crystal & case & theory & remark & binding energy E_b for S_O•••• + Fᵢ′ → (S_O–Fᵢ)••• (positive means attraction) [eV] \\
\hline
monoclinic hafnium oxide & fluorine–sulfur complex (Fᵢ–S_O) & r2SCAN & S_O–F_i(+3) can rearrange into a lower defect; S_O–F_i can rearrange into a lower defect; the host may rearrange around S_O–F_i(+3); F_i can rearrange into a lower defect & 2.25 \\